Calculated properties

| Formula | Symmetry | Case | Functional | Remark | Result |
|---|---|---|---|---|---|
| amorphous SiO2 with a surface Si-CH3 density of 4.1 nm⁻² | - | I atom (in HfI3; bonded to Hf; one of 3 alike) of reacted HfI4 (split into HfI3 (on O) and I (on Si)), areal coverage of 0.69 per square nanometer | r²SCAN ΔSCF on r²SCAN+rVV10 geometries | its lab check passed, but had no case like this; one small patch, and a learned potential made the glass; other products may be lower | I 3d5/2 BE (vs. E_vac of the adsorbate-free surface, one-point calibration to experiment) 625.05 eV |
| Ru | P63/mmc | (0001) cleavage through a layer of substitutional Mg on Ru sites, 1 Mg per 4 primitive in-plane unit cells (planar density 3.95 × 10¹⁴ cm⁻²), electrically neutral cell, fracture plane between layers initially 2.13 Å apart | PBEsol on rescaled r²SCAN geometries | not checked against measurements | change in unrelaxed cleavage energy per Mg atom with respect to the pristine crystal -1.27 eV; peak cohesive stress in unrelaxed cleavage, approximated by the stress at r2SCAN's peak-stress opening 36.4 GPa; relative change in peak traction compared with the pure crystal, estimated at the r2SCAN peak opening -13.6 % |
| diamond cubic Si | Fd-3m | Ge on Si's site next to interstitial Si, charge +1, spin 1/2, about Cs symmetry, nucleus: Si with 4 Si at 2.35 to 2.38 Å, 3.06 Å from the atom with the most spin, mean of 2 alike | PBEsol on HSE06 geometries | this charge is never the stable one; the isotropic part lacks core polarization | isotropic part of the ²⁹Si hyperfine tensor -13.4 MHz; anisotropic part b of the silicon-29 hyperfine interaction (where A∥ = a + 2b) -1.53 MHz |
| amorphous In-Zn oxide (In:Zn = 1:2) | - | O atom (bonded to 2 In and 2 Zn; 2.63 Å from the defect) at an O vacancy (charge 0; the missing O was bonded to 4 In; nearest metals In at 1.7 Å, In at 1.8 Å, In at 2.5 Å, Zn at 2.9 Å and In at 2.9 Å) | DFT-r2SCAN | not checked against measurements; a learned potential made the glass; includes a lasting rearrangement of the glass; with the core hole its sign may differ | O 1s XPS binding energy shift (initial-state approximation) referenced to the mean of all O sites in the defect-free film 0.38 eV; change in the atom's initial-state O 1s binding energy on introducing the defect 0.25 eV |